Calculated properties

Zn3Al2SiO8 [C2/m] by hybrid DFT (HSE06) → calculated band gap 4.5 eV
Cd4NiO5 [C2/m] by r²SCAN+U → E_f -1.3 eV atom⁻¹
NbPt3Si [P-4m2] by DFT (r2SCAN) → crystal density 14.56 g/cm³, formation energy with respect to competing phases 252 meV per atom, E_coh 6.16 eV atom⁻¹, Fermi-level density of states 0.49 per eV per atom
YAuRu2O6 [Cm] by DFT (r2SCAN) → net spin moment 0.1 μB per atom
Sn5Si [#12] by DFT (r2SCAN) → cell volume per atom 32 Å³/atom
AgIn2AsS2 [#119] by the RPA on the bulk modulus (on r²SCAN's orbitals) → RPA bulk modulus 62 GPa
HfSn3O5 [#29] by r²SCAN+rVV10 → crystal density 6.99 g/cm³, E_coh 5.70 eV atom⁻¹
MnIr4AlB2 [R-3m] by DFT (r2SCAN) → cell volume per atom 12 Å³/atom
Fe3Co4In [#229] by DFT (PBEsol) → net spin moment 1.8 μB per atom
Nb5N6 [#193] by DFT (r2SCAN) → E_f -1.3 eV atom⁻¹
LiAlV2O4 [#10] by r²SCAN+U → cell volume per atom 9 Å³/atom
W7Mo [#166] by DFT (r2SCAN) → calculated band gap 0.0 eV